Calculated properties

formula, space group, system, method, result
Sc2PCl, "Fmmm, No. 69", 6 GPa, r²SCAN, density of states within about 0.2 eV of the Fermi energy 0.593 states/eV per atom
TaPbSe2, "P-6m2, No. 187", -, r²SCAN, density of states within about 0.2 eV of the Fermi energy 0.409 states/eV per atom; avg. Fermi velocity vF 5.338 10⁵ m/s